Simulation summary

formula & space group & case & method & remark & result \\
\hline
Mg$_2$ZnN$_2$ (magnesium zinc nitride) & I4/mmm & - & LC-ωPBE & - & calculated minimum vertical band gap 6.291 eV \\
LaBiAl$_2$O$_6$ (lanthanum bismuth aluminum oxide) & R3 & (0001) biaxial strain, ε = +1% & HSE06+BSE & - & n at 589 nm including e–h interaction 2.389 \\
Sn2STeSe2 & Cm & - & optPBE-vdW & doubtful & harmonic average of the effective mass of holes over crystal directions 1.459 m_e \\
cadmium diphosphide & Pna2$_1$ & uniaxial ε_[010] = -1.5%, ε$_⊥$ = 0 & DFT-r2SCAN & - & E$_{strained}$ − E$_{unstrained}$ 1.493 meV atom⁻¹; applied uniaxial stress (σ > 0 for tension) -1.382 GPa \\